Ir(111) covered by a quarter monolayer of fcc-hollow O in a (2×2) structure, band of the rock of CH2 bonded to two C (mixed with the twist of CH2 bonded to C and Ir; bend of CH bonded to two C and Ru; the higher in wavenumber of 2 such; one mode per cell) at the reacting site after the step Ru(EtCp)2 → C14H17Ru* + H* (Ru(EtCp)2 dissociates at a C-H bond of an ethyl's CH3), computational cell 1.0 nm² in area
functional: rev-vdW-DF2
remark: not checked against measurements; the product may have lower forms
out-of-plane IR intensity per cell: 1.3 km/mol

β-Si3N4(0001) with 6.0 NH2 and 6.0 NH per nm², band of the wag of NH2 bonded to Hf and Si (mixed with the Si-N stretch of NH bonded to Hf and Si; the higher in wavenumber of 2 such; 2 modes per cell) at the reacting site after the step N-H* + N-HfCl3* → (N)2HfCl2* + HCl (earlier: HfCl4 binds at N-H and loses Cl as HCl), 1.5 nm² cell
functional: r2SCAN+rVV10
remark: not checked against measurements; the product may have lower forms
out-of-plane IR intensity per cell: 110 km/mol

hydroxylated monoclinic HfO2(001), with 7.6 bridging OH per nm², band of the O-H stretch of hydrogen-bonded OH bonded to two Hf (the higher in wavenumber of 2 such; one mode per cell) at the reacting site after the step O-H* + (O)2HfCl2* → (O)3HfCl* + HCl (earlier: HfCl4 binds at O-H and loses Cl as HCl, then the grafted group loses Cl as HCl to another O-H; one surface proton had also moved), 1.1 nm² cell
functional: r2SCAN+rVV10
remark: not checked against measurements; the product may have lower forms
out-of-plane IR intensity per cell: 4.1 km/mol

otherwise hydrogen-covered silicon (110) face, band of the Si-H stretch of SiH bonded to Si (one mode per cell) at the reacting site after the step SiH3* → SiH* + H2(g) (at two bonded surface atoms (Si-SiH3 and Si-H)), computational cell 1.3 nm² in area
functional: r2SCAN+rVV10
remark: not checked against measurements; the product may have lower forms
out-of-plane IR intensity per cell: 7.5 km/mol